cesium lanthanum lead fluoride CsLaPbF6 (space group P3); SevenNet-0 (machine-learned potential); GH: 15.97 GPa; polycrystalline Young's modulus (Hill): 42.11 GPa; C11: 59.52 GPa; C12: 27.48 GPa; C13: 25.52 GPa; C33: 72.39 GPa
Ti7NbC4 (space group R3m); MACE-MPA-0 (machine-learned potential); GH: 57.22 GPa; polycrystalline Young's modulus (Hill): 151.8 GPa; C11: 252.6 GPa; C12: 105.9 GPa; C13: 80.46 GPa; C33: 273.8 GPa
Ag2O3 (silver(III) oxide) (space group Fdd2); PET-OMAD-S (machine-learned potential); GH: 35.53 GPa; polycrystalline Young's modulus (Hill): 93.99 GPa; Poisson's ratio νH in the Hill approximation: 0.323; polycrystalline longitudinal sound velocity: 4.367 km s⁻¹; vt (polycrystal): 2.233 km s⁻¹; Debye temperature from elastic constants: 322.7 K
zirconium titanium vanadium nitride ZrTi4VN6 (space group R3); PET-OMat-S (machine-learned potential); GH: 118.3 GPa; polycrystalline Young's modulus (Hill): 306.6 GPa; C11: 456.5 GPa; C12: 160.6 GPa; C13: 122.2 GPa; C33: 525.8 GPa
ordered In0.5Al0.5ScSb2 (space group R3m); SevenNet-0 (machine-learned potential); GH: 8.81 GPa; polycrystalline Young's modulus (Hill): 24.76 GPa; C11: 52.73 GPa; C12: 34.46 GPa; C13: 37.76 GPa; C33: 70.65 GPa
ordered Si0.25Ge0.75C (space group P-43m); PBEsol; GH: 159.5 GPa; polycrystalline Young's modulus (Hill): 376.1 GPa; ω_max(Γ) of the simulation cell: 775.8 cm^-1; excess enthalpy over a mechanical mixture of F-43m SiC and F-43m GeC: 4.720 meV per atom; Poisson's ratio νH in the Hill approximation: 0.179; Vickers hardness predicted by an empirical model: 24.09 GPa
Mo4ZnSiC2 (space group P-6m2); PBEsol; GH: 113.7 GPa; polycrystalline Young's modulus (Hill): 290.5 GPa; C11: 351.2 GPa; C12: 112.2 GPa; C13: 177.9 GPa; C33: 321.9 GPa
barium calcium beryllium antimonide BaCaBeSb2 (space group Cmc21); SevenNet-0 (machine-learned potential); GH: 16.22 GPa; polycrystalline Young's modulus (Hill): 42.74 GPa; Poisson's ratio νH in the Hill approximation: 0.318; polycrystalline longitudinal sound velocity: 3.598 km s⁻¹; vt (polycrystal): 1.859 km s⁻¹; Debye temperature from elastic constants: 198.5 K
sodium strontium aluminum fluoride NaSrAlF6 (space group P312); PBEsol; GH: 28.08 GPa; polycrystalline Young's modulus (Hill): 72.96 GPa; C11: 100.7 GPa; C12: 48.81 GPa; C13: 43.85 GPa; C33: 76.85 GPa
Ba-La-Ga compound BaLaGa4 (space group P6/mmm); PET-OMat-S (machine-learned potential); GH: 33.16 GPa; polycrystalline Young's modulus (Hill): 80.08 GPa; C11: 106.3 GPa; C12: 24.95 GPa; C13: 20.95 GPa; C33: 72.05 GPa
francium lead chloride Fr2PbCl4 (space group I4/mmm); PET-MAD-S 1.6 (machine-learned potential); GH: 10.25 GPa; polycrystalline Young's modulus (Hill): 26.23 GPa; C11: 50.48 GPa; C12: 4.45 GPa; C13: 8.36 GPa; C33: 35.87 GPa
FrK2I2Cl (space group Cm); PBEsol; GH: 5.90 GPa; polycrystalline Young's modulus (Hill): 15.13 GPa; ω_max(Γ) of the simulation cell: 142.2 cm^-1; Poisson's ratio νH in the Hill approximation: 0.283; polycrystalline longitudinal sound velocity: 2.268 km s⁻¹; vt (polycrystal): 1.247 km s⁻¹
yttrium silver selenide YAgSe2 (space group P2/m); MACE-MPA-0 (machine-learned potential); GH: 16.79 GPa; polycrystalline Young's modulus (Hill): 44.29 GPa; Poisson's ratio νH in the Hill approximation: 0.319; polycrystalline longitudinal sound velocity: 3.409 km s⁻¹; vt (polycrystal): 1.757 km s⁻¹; Debye temperature from elastic constants: 195.1 K
V5Ge (space group Cmmm); PET-OMat-S (machine-learned potential); GH: 56.83 GPa; polycrystalline Young's modulus (Hill): 154.0 GPa; Poisson's ratio νH in the Hill approximation: 0.355; polycrystalline longitudinal sound velocity: 6.143 km s⁻¹; vt (polycrystal): 2.915 km s⁻¹; Debye temperature from elastic constants: 409.6 K
cubic perovskite barium metasilicate; MACE-MPA-0 (machine-learned potential); GH: 100.9 GPa; polycrystalline Young's modulus (Hill): 255.1 GPa; C11: 226.1 GPa; C12: 157.1 GPa; C44: 199.2 GPa; Poisson's ratio νH in the Hill approximation: 0.264
ordered Cd0.25Zn0.75Se0.25S0.75 (space group Amm2); Stillinger-Weber (force field); GH: 36.44 GPa; polycrystalline Young's modulus (Hill): 94.97 GPa; ω_max(Γ) of the simulation cell: 449.1 cm^-1; Poisson's ratio νH in the Hill approximation: 0.303; polycrystalline longitudinal sound velocity: 5.294 km s⁻¹; vt (polycrystal): 2.814 km s⁻¹
In3Al2P3Sb2 (space group R3m); PET-OMat-S+D3(BJ) (machine-learned potential); GH: 26.51 GPa; polycrystalline Young's modulus (Hill): 68.95 GPa; C11: 94.76 GPa; C12: 39.34 GPa; C13: 34.44 GPa; C33: 113.3 GPa
Ge11C (space group P3m1); MACE-MPA-0 (machine-learned potential); GH: 39.42 GPa; polycrystalline Young's modulus (Hill): 99.25 GPa; C11: 124.0 GPa; C12: 45.98 GPa; C13: 33.14 GPa; C33: 144.8 GPa
SrOF (space group C2/m); PBEsol; GH: 34.51 GPa; polycrystalline Young's modulus (Hill): 90.07 GPa; Poisson's ratio νH in the Hill approximation: 0.305; polycrystalline longitudinal sound velocity: 5.284 km s⁻¹; vt (polycrystal): 2.798 km s⁻¹
TiNbZn2 (space group P4/mmm); PET-MAD-S 1.6 (machine-learned potential); GH: 57.22 GPa; polycrystalline Young's modulus (Hill): 149.0 GPa; C11: 162.6 GPa; C12: 95.49 GPa; C13: 108.1 GPa; C33: 185.4 GPa
Ti2TaMo3 (space group Cmmm); PET-OMAD-S (machine-learned potential); GH: 29.54 GPa; polycrystalline Young's modulus (Hill): 83.93 GPa; Poisson's ratio νH in the Hill approximation: 0.421; polycrystalline longitudinal sound velocity: 4.648 km s⁻¹; vt (polycrystal): 1.721 km s⁻¹; Debye temperature from elastic constants: 232.5 K
GeBiSe3 (space group P-31m); rVV10; GH: 13.56 GPa; polycrystalline Young's modulus (Hill): 35.19 GPa; C11: 69.02 GPa; C12: 25.82 GPa; C13: 14.82 GPa; C33: 33.39 GPa
K4SSe (space group P4/mmm); PET-MAD-S 1.6 (machine-learned potential); GH: 9.03 GPa; polycrystalline Young's modulus (Hill): 23.35 GPa; C11: 30.70 GPa; C12: 14.17 GPa; C13: 11.53 GPa; C33: 33.50 GPa
Al3P2As (space group Imm2); GFN1-xTB (tight binding); GH: 35.36 GPa; polycrystalline Young's modulus (Hill): 90.69 GPa; Poisson's ratio νH in the Hill approximation: 0.282; Vickers hardness predicted by an empirical model: 5.340 GPa; polycrystalline longitudinal sound velocity: 6.436 km s⁻¹; vt (polycrystal): 3.545 km s⁻¹